DFT results

| compound | space group | functional | result |
|---|---|---|---|
| Sc2CuAl | Fm-3m | r2SCAN meta-GGA | mean Bader basin volume V_Bader of Sc 12.2 Å³; mean Bader basin volume V_Bader of Cu 22.6 Å³; mean Bader basin volume V_Bader of Al 27.0 Å³ |
| Ac4Ir2Se | R-3m | r2SCAN+rVV10 | mean Bader basin volume V_Bader of Ac 31.8 Å³; mean Bader basin volume V_Bader of Ir 35.2 Å³; mean Bader basin volume V_Bader of Se 36.4 Å³ |
| CaYCu3 | Cmcm | r2SCAN meta-GGA | mean Bader basin volume V_Bader of Ca 16.2 Å³; mean Bader basin volume V_Bader of Y 16.2 Å³; mean Bader basin volume V_Bader of Cu 23.2 Å³ |
| BaLaAlSe4 | P2_1/m | r2SCAN+rVV10 | mean Bader basin volume V_Bader of Ba 27.8 Å³; mean Bader basin volume V_Bader of La 22.2 Å³; mean Bader basin volume V_Bader of Al 5.6 Å³; mean Bader basin volume V_Bader of Se 36.5 Å³ |
| Sc2V2Ge2N | I4/mmm | r2SCAN meta-GGA | mean Bader basin volume V_Bader of Sc 11.4 Å³; mean Bader basin volume V_Bader of V 10.5 Å³; mean Bader basin volume V_Bader of Ge 27.9 Å³; mean Bader basin volume V_Bader of N 10.6 Å³ |
| Ca4PtZn | C2/c | r2SCAN meta-GGA | mean Bader basin volume V_Bader of Ca 19.4 Å³; mean Bader basin volume V_Bader of Pt 44.0 Å³; mean Bader basin volume V_Bader of Zn 57.8 Å³ |
| RhZn2In | I-4m2 | r2SCAN meta-GGA | mean Bader basin volume V_Bader of Rh 18.7 Å³; mean Bader basin volume V_Bader of Zn 13.0 Å³; mean Bader basin volume V_Bader of In 16.6 Å³ |
| SbTeSe4 | P2/m | r2SCAN+rVV10 | mean Bader basin volume V_Bader of Sb 20.2 Å³; mean Bader basin volume V_Bader of Te 21.8 Å³; mean Bader basin volume V_Bader of Se 30.0 Å³ |
| KHg2AuCl8 | P-1 | r2SCAN+rVV10 | mean Bader basin volume V_Bader of K 22.2 Å³; mean Bader basin volume V_Bader of Hg 24.5 Å³; mean Bader basin volume V_Bader of Au 19.6 Å³; mean Bader basin volume V_Bader of Cl 30.1 Å³ |
| MnPd5Cu4 | P4/mmm | r2SCAN meta-GGA | mean Bader basin volume V_Bader of Mn 10.9 Å³; mean Bader basin volume V_Bader of Pd 16.1 Å³; mean Bader basin volume V_Bader of Cu 11.0 Å³ |
| Y6Cu2C | P21/c | r2SCAN meta-GGA | mean Bader basin volume V_Bader of Y 20.4 Å³; mean Bader basin volume V_Bader of Cu 37.0 Å³; mean Bader basin volume V_Bader of C 19.9 Å³ |
| HfNi2Cu | Pmmn | r2SCAN meta-GGA | mean Bader basin volume V_Bader of Hf 12.5 Å³; mean Bader basin volume V_Bader of Ni 13.4 Å³; mean Bader basin volume V_Bader of Cu 12.8 Å³ |
| Ti6Ga2N | P4/mmm | r2SCAN meta-GGA | mean Bader basin volume V_Bader of Ti 12.5 Å³; mean Bader basin volume V_Bader of Ga 23.5 Å³; mean Bader basin volume V_Bader of N 11.5 Å³ |
| HfZr2 | Cmcm | r2SCAN meta-GGA | mean Bader basin volume V_Bader of Hf 26.5 Å³; mean Bader basin volume V_Bader of Zr 21.4 Å³ |
| MnNi2Pt | I-4m2 | r2SCAN meta-GGA | mean Bader basin volume V_Bader of Mn 9.8 Å³; mean Bader basin volume V_Bader of Ni 11.1 Å³; mean Bader basin volume V_Bader of Pt 18.0 Å³ |
| MgPt3B | C2 | r2SCAN meta-GGA | mean Bader basin volume V_Bader of Mg 5.2 Å³; mean Bader basin volume V_Bader of Pt 19.5 Å³; mean Bader basin volume V_Bader of B 6.3 Å³ |
| CrTi2S6 | C2/m | r2SCAN+rVV10 | mean Bader basin volume V_Bader of Cr 9.1 Å³; mean Bader basin volume V_Bader of Ti 8.6 Å³; mean Bader basin volume V_Bader of S 24.4 Å³ |
| Ba2Cu5Zn12 | R-3m | r2SCAN meta-GGA | mean Bader basin volume V_Bader of Ba 24.8 Å³; mean Bader basin volume V_Bader of Cu 14.0 Å³; mean Bader basin volume V_Bader of Zn 16.1 Å³ |
| BaIr4B4 | P42/n | r2SCAN meta-GGA | mean Bader basin volume V_Bader of Ba 21.1 Å³; mean Bader basin volume V_Bader of Ir 17.5 Å³; mean Bader basin volume V_Bader of B 7.4 Å³ |
| NiCu2Zn5 | I4/mmm | r2SCAN meta-GGA | mean Bader basin volume V_Bader of Ni 13.1 Å³; mean Bader basin volume V_Bader of Cu 12.5 Å³; mean Bader basin volume V_Bader of Zn 12.4 Å³ |
| LaScZn2 | P4/mmm | r2SCAN meta-GGA | mean Bader basin volume V_Bader of La 25.2 Å³; mean Bader basin volume V_Bader of Sc 12.7 Å³; mean Bader basin volume V_Bader of Zn 25.4 Å³ |
| Ba3Bi6GeSe13 | P2_1/m | r2SCAN+rVV10 | mean Bader basin volume V_Bader of Ba 26.9 Å³; mean Bader basin volume V_Bader of Bi 24.4 Å³; mean Bader basin volume V_Bader of Ge 19.1 Å³; mean Bader basin volume V_Bader of Se 33.0 Å³ |
| C9H12N4O3 | P-1 | r2SCAN+rVV10 | mean Bader basin volume V_Bader of C 8.5 Å³; mean Bader basin volume V_Bader of H 4.4 Å³; mean Bader basin volume V_Bader of O 18.3 Å³; mean Bader basin volume V_Bader of N 14.4 Å³ |
| Ir5Al6 | Immm | r2SCAN meta-GGA | mean Bader basin volume V_Bader of Ir 25.5 Å³; mean Bader basin volume V_Bader of Al 4.9 Å³ |
| C40H24F4N2O8Rh2 | P-1 | r2SCAN+rVV10 | mean Bader basin volume V_Bader of N 12.9 Å³; mean Bader basin volume V_Bader of H 6.5 Å³; mean Bader basin volume V_Bader of Rh 13.1 Å³; mean Bader basin volume V_Bader of C 10.3 Å³; mean Bader basin volume V_Bader of O 14.7 Å³; mean Bader basin volume V_Bader of F 16.0 Å³ |
| Sr3Ag3In | C2/m | r2SCAN meta-GGA | mean Bader basin volume V_Bader of Sr 23.2 Å³; mean Bader basin volume V_Bader of Ag 37.1 Å³; mean Bader basin volume V_Bader of In 31.2 Å³ |
| TmCo6Ge6 | P6/mmm | r2SCAN meta-GGA | mean Bader basin volume V_Bader of Tm 13.4 Å³; mean Bader basin volume V_Bader of Co 11.5 Å³; mean Bader basin volume V_Bader of Ge 14.8 Å³ |
| MnCo6As4 | P-6m2 | r2SCAN meta-GGA | mean Bader basin volume V_Bader of Mn 11.7 Å³; mean Bader basin volume V_Bader of Co 10.9 Å³; mean Bader basin volume V_Bader of As 15.5 Å³ |
| β2-Na2UF6 | - | r2SCAN+U | mean Bader basin volume V_Bader of Na 8.3 Å³; mean Bader basin volume V_Bader of U 15.3 Å³; mean Bader basin volume V_Bader of F 13.7 Å³ |
| Cs2CaBr4 | I4/mmm | r2SCAN+rVV10 | mean Bader basin volume V_Bader of Cs 40.8 Å³; mean Bader basin volume V_Bader of Ca 13.1 Å³; mean Bader basin volume V_Bader of Br 43.2 Å³ |
| CsBaInF6 | Imma | r2SCAN meta-GGA | mean Bader basin volume V_Bader of Cs 38.5 Å³; mean Bader basin volume V_Bader of Ba 24.8 Å³; mean Bader basin volume V_Bader of In 11.4 Å³; mean Bader basin volume V_Bader of F 17.5 Å³ |
| C6H13N3O9S2 | P-1 | r2SCAN+rVV10 | mean Bader basin volume V_Bader of C 9.2 Å³; mean Bader basin volume V_Bader of H 3.2 Å³; mean Bader basin volume V_Bader of O 17.4 Å³; mean Bader basin volume V_Bader of N 14.3 Å³; mean Bader basin volume V_Bader of S 3.9 Å³ |